Within vdW-DF, hexagonal FePtSb (#189) is found to have an average DOS within approximately ±0.2 eV of the Fermi level of 1.104 states/eV per atom, an electron spin polarization in an energy window around E_F of -62.32 % and a maximum atom-resolved spin moment of 2.708 Bohr magnetons.